crystal & symmetry & system & method & remark & result \\
\hline
HfSiO$_{4}$ & I4$_{1}$/amd & oxygen divacancy, net charge -2 e & r2SCAN & such values missed their lab check; the frozen core may make Si's shifts 10 to 20% too large & initial-state Si 2p binding-energy shift from the perfect crystal (one atom 2.0 Å from the defect's centre, the lower in value of 2 sorts there) -1.36 eV; initial-state Si 2p binding-energy shift from the perfect crystal (one atom 2.0 Å from the defect's centre, the higher in value of 2 sorts there) -1.24 eV \\
4H-SiC & P6$_{3}$mc & As dopant on a Si site adjacent to a Sc dopant on a Si site, 4H, charge 0, sites Si[4 C, 1.89–1.90 Å] and Si[4 C, 1.88–1.89 Å] & r2SCAN & such values missed their lab check & initial-state Si 2p binding-energy shift from the perfect crystal (one atom 4.0 Å from the defect's centre) 0.17 eV; initial-state Si 2p binding-energy shift from the perfect crystal (mean over 2 atoms 4.1 Å from the defect's centre) -0.21 eV; initial-state C 1s binding-energy shift from the perfect crystal (one atom 4.4 Å from the defect's centre) 0.15 eV; initial-state Si 2p binding-energy shift from the perfect crystal (one atom 4.6 Å from the defect's centre) -0.23 eV \\